Crystal, Symmetry, System, Method, Result
wurtzite gallium nitride, P6_3mc, "nearest-neighbor Sc_Ga–Fe_Ga pair, charge +1, spin 2, about C1 symmetry", r2SCAN on HSE06 geometries, net spin magnetization summed over all Fe sites 3.51 electrons; net spin magnetization summed over all Ga sites 0.14 electrons; net spin magnetization summed over all N sites 0.34 electrons; net spin magnetization summed over all Sc sites 0.01 electrons
β-gallium oxide, -, "nearest-neighbor Mg_Ga–Fe_Ga pair, charge -1, spin 5/2, on the Ga site with 6 O at a mean 2.00 Å and the Ga site with 6 O at a mean 2.00 Å, about C1 symmetry", r2SCAN on HSE06 geometries, net spin magnetization summed over all Fe sites 4.18 electrons; net spin magnetization summed over all Ga sites 0.04 electrons; net spin magnetization summed over all Mg sites 0.00 electrons; net spin magnetization summed over all O sites 0.77 electrons